formula & space group & theory & remark & magnetization M [Bohr magnetons per atom] \\
\hline
Ag2CdSiTeSe3 & P1 & r2SCAN+rVV10 & - & 0.0 \\
rhombohedral AsTe$_{2}$Ti$_{2}$ & No. 166 & r2SCAN+D4 & - & 0.0 \\
FePd6Au & Fm-3m & r²SCAN & - & 0.7 \\
La3Rh4Si4 & Immm & r²SCAN & - & 0.0 \\
monoclinic cobalt niobium oxide (CoNbO$_{4}$) & No. 12 & r²SCAN & - & 0.0 \\
CaCrTeO6 & P312 & r2SCAN+rVV10 & - & 0.0 \\
monoclinic La$_{16}$O$_{16}$OsS$_{8}$Se$_{3}$ & No. 8 & r²SCAN & the magnetic order is undecided & 0.0 \\
monoclinic copper beryllium gallium selenide (CuBeGaSe$_{3}$) & No. 9 & HSE & - & 0.0 \\